DFT results

At the HSE06@PBE level, β-K2SO4-type Ba2SiO4 (at a pressure of 6 GPa) shows a computed energy gap of 6.74 eV.

At the PBEsol level, a 2D form of SnGeSSe3 shows a lowest optical phonon frequency at Γ (imaginary shown as negative) of 69.56 cm^-1.